* Ag1 Au1 Li1 O4 P1 [I$\bar{4}$]: RPA@r2SCAN (remark: doubtful: the cell and its end members may not have kept one structure) energy of mixing from Ag2LiPO4 and Au2LiPO4 in the I-4 structure -1.276 meV/atom